Computed values

compound & symmetry & case & method & result \\
\hline
tetragonal LaTe₄Tl & P4/nbm & - & G₀W₀@r2SCAN & theoretical G0W0 band gap 0.87 eV \\
ε-Cu3Sb & Pmmn & (001) surface & r2SCAN & energy of hydrogen adsorption with the regularized-restored SCAN (r²SCAN) functional -0.444 eV \\
orthorhombic Ge₂Pt & Pnnm & - & r2SCAN+rVV10 & B_0 134 GPa \\
rhombohedral AlTc₃Y₂ & R-3m & - & r2SCAN & shear modulus 50 GPa; Young's modulus 135 GPa \\
C54 Si₂Ti & Fddd & (131) face, slab: large & BEEF-vdW, on RPBE's structures & ΔE_ads of O* (DFT, BEEF-vdW) -1.79 eV \\
ZnHfF6 & R-3 & - & r2SCAN+rVV10 & elongation of the Wulff shape 1.09; flatness of the Wulff construction 1; percentage area of the main crystallographic form in the equilibrium habit 89 %; weighted surface energy γ̄ (Wulff shape) 0.52 J m-2; formation energy at a particle size of 5 nm -3.466 eV per atom; Wulff shape sphericity Ψ 0.84 \\
monoclinic Cs₂Se₄Te & C2/m & - & r2SCAN+rVV10 & formation energy per atom -0.8 eV per atom \\
α-Gd & - & (0001) face & r2SCAN & r2SCAN molecular adsorption energy of H₂O -0.64 eV \\
antiperovskite Co₃GaN & - & (111) face & r2SCAN & γ_surf 1.6 J m-2 \\
monoclinic B₂O₁₀Rb₂TeY₂ & P2₁/c & - & r2SCAN & formation energy per atom -2.6 eV per atom \\
SiTe & P-3m1 & - & r2SCAN+rVV10 & volume 26 Å³ per atom \\
NiRhSn4 & P4/mmm & (101) surface, no spin & r2SCAN & γ_surf 0.7 J m-2 \\